hybrid DFT (HSE06) gives tetragonal TbDyCu2O2Se2 (space group P4mm, tetragonal) (remark: 4f levels left out) a computed band gap of 2.41 eV.
hybrid DFT (HSE06) predicts that orthorhombic K2BaCeS4 (space group Imma, orthorhombic) has a computed band gap of 1.99 eV.
DFT (r2SCAN) predicts that triclinic Li5Ca9(BO3)7F2 (space group P1, triclinic) has a computed band gap of 4.90 eV.
GW (G0W0 from r²SCAN) gives Sr2Zn2As3 (space group C2/m) a computed band gap of 0.80 eV.